At the LDA level, a (001) slab of N5 Ti4 V1 (Immm, No. 71) (7.4 Å film) shows an electronic density of states near the Fermi level (within about 0.2 eV) of 0.716 states/eV per atom.

According to LDA, Sb1 Sc1 Se1 Te2 (R3m, No. 160) (remark: doubtful) has an electronic density of states near the Fermi level (within about 0.2 eV) of 0.019 states/eV per atom.

At the PBE level, a (111)-oriented slab of diberyllium boride (about 11 Å thick) shows an electronic density of states near the Fermi level (within about 0.2 eV) of 0.317 states/eV per atom.

At the PBE level, diiridium phosphide (Fm3̄m, No. 225) shows an electronic density of states near the Fermi level (within about 0.2 eV) of 0.306 states/eV per atom and a mean carrier speed at the Fermi energy of 9.748 10⁵ m/s.

According to PBE+D3(BJ), a two-dimensional crystal of S4 Sn1 V1 (C2/m, No. 12) (1 layer) has an electronic density of states near the Fermi level (within about 0.2 eV) of 0.440 states/eV per atom, a spin polarization near the Fermi level of 69.49 % and a maximum atom-resolved spin moment of 0.739 μ_B.

At the PBE level, a (112̄0) slab of As3 Cd4 Rb1 (R3̄m, No. 166) (11.2 Å film) shows an electronic density of states near the Fermi level (within about 0.2 eV) of 0.064 states/eV per atom.

According to PBE, a (010) slab of Ba1 Cu1 O3 Sr1 (Imm2, No. 44) (4.0 Å film) has an electronic density of states near the Fermi level (within about 0.2 eV) of 0.794 states/eV per atom.

According to PBEsol, lutetium (P6₃/mmc, No. 194) has an electronic density of states near the Fermi level (within about 0.2 eV) of 1.590 states/eV per atom and a mean carrier speed at the Fermi energy of 3.323 10⁵ m/s.

At the PBE level, the (10-10) surface of LaNiZn (P-62m) (12.6 Å film) shows an electronic density of states near the Fermi level (within about 0.2 eV) of 0.827 states/eV per atom.

According to LDA, chromium monosilicide (P6₃/mmc, No. 194) has an electronic density of states near the Fermi level (within about 0.2 eV) of 1.012 states/eV per atom, a mean carrier speed at the Fermi energy of 1.866 10⁵ m/s, a spin polarization near the Fermi level of 26.03 % and a maximum atom-resolved spin moment of 1.673 μ_B.

According to LDA, LaCuO3 (R-3c) has an electronic density of states near the Fermi level (within about 0.2 eV) of 0.267 states/eV per atom.

At the PBEsol level, a (101) slab of La1 Mn2 Si2 (I4/mmm, No. 139) (7.4 Å film) shows an electronic density of states near the Fermi level (within about 0.2 eV) of 0.840 states/eV per atom, a spin polarization near the Fermi level of -6.50 % and a maximum atom-resolved spin moment of 2.510 μ_B.

According to LDA (VWN), the (111) surface of Mo (Im-3m) (4.6 Å film) (remark: doubtful) has an electronic density of states near the Fermi level (within about 0.2 eV) of 0.710 states/eV per atom.

According to LDA, a (101)-oriented slab of As2 Ba1 Cu2 (about 8 Å thick (on the ordered crystal's own axes), with Sb for the outermost As) has an electronic density of states near the Fermi level (within about 0.2 eV) of 0.473 states/eV per atom.

At the PBEsol level, a (001)-oriented slab of Hf1 Si6 Ta2 (about 13 Å thick ({0001} on the underlying hexagonal axes), with Pt for the outermost Si) shows an electronic density of states near the Fermi level (within about 0.2 eV) of 0.571 states/eV per atom.

According to PBEsol, the (110) surface of B2 FeCo (Pm-3m) (5.9 Å film) has an electronic density of states near the Fermi level (within about 0.2 eV) of 0.768 states/eV per atom, a spin polarization near the Fermi level of -53.09 % and a maximum atom-resolved spin moment of 2.803 μ_B.